Simulation summary

| Compound | System | Functional | Remark | Result |
|---|---|---|---|---|
| SiGe:Al (F-43m, [Al] = 1.5×10²¹ cm⁻³, 6.25% of the Ge sublattice) | ordered-alloy model without spin-orbit coupling, periodic arrangement of neutral dopant atoms, undoped bulk r2SCAN cell dimensions | LAK on r²SCAN geometries | not checked against measurements | Fermi level position below the valence band maximum of the undoped host at the same hole concentration with a jellium background 0.440 eV |
| hexagonal 2H-WS2 (P63/mmc) with W sites 4.17% occupied by Ta (7.7×10²⁰ dopants/cm³) | bulk layered material, ordered neutral dopants, lattice constants fixed at pristine r2SCAN+rVV10 values, SOC neglected | HSE06 on r²SCAN+rVV10 geometries | not checked against measurements | Fermi level position below the VBM in a rigid-band model of the undoped host with the same number of holes 0.454 eV; Fermi-level density of states N(EF) for the same number of holes in rigid host bands 2.9e+21 per eV per cm³ |
| SiGe (F-43m) with Ga on 3.12% of the Ge sites (7.3×10²⁰ cm⁻³) | ordered alloy, periodic array of neutral dopants, at the undoped r2SCAN lattice, no spin-orbit coupling | LAK on r²SCAN geometries | not checked against measurements | Fermi level position below the VBM in a rigid-band model of the undoped host with the same number of holes 0.289 eV; Fermi-level density of states N(EF) for the same number of holes in rigid host bands 4.1e+21 per eV per cm³ |
| diamond-cubic Si (Fd-3m) with 3.12% of its atoms replaced by Al (1.5×10²¹ cm⁻³) | neutral dopants arranged periodically, fixed undoped r2SCAN cell, without spin-orbit interaction | TASK on r²SCAN geometries | not checked against measurements | Fermi level position below the VBM in a rigid-band model of the undoped host with the same number of holes 0.445 eV; Fermi-level density of states N(EF) for the same number of holes in rigid host bands 5.7e+21 per eV per cm³ |